{"formula": "CuAg2", "sg": "Fmmm", "case": "(001) slab, 16.4 Å thick", "xc": "DFT (PBEsol)", "workfunction [eV]": 4.38}
{"formula": "SnMn3", "sg": "P6_3/mmc", "case": "(0001) slab, 6.4 Å thick", "xc": "DFT (r2SCAN)", "remark": "doubtful", "workfunction [eV]": 4.29}